Calculated properties

A surface Pd atom (bonded to 9 Pd, and to O of the adsorbate; 0.1 Å above the adsorbate-free surface's top heavy atom) beside intact adsorbed MoO2Cl2 on bare Pd(111) (coverage 0.95 per nm²) was studied in RPBE ΔSCF on r2SCAN+rVV10 geometries (remark: its lab check passed, but had no case like this; at best metastable, as a reacted form is lower), where its BE(Pd 3d5/2) relative to the Fermi edge with single-line experimental calibration equals 334.99 eV and its ΔBE(Pd 3d5/2) vs. the substrate peak equals -0.10 eV.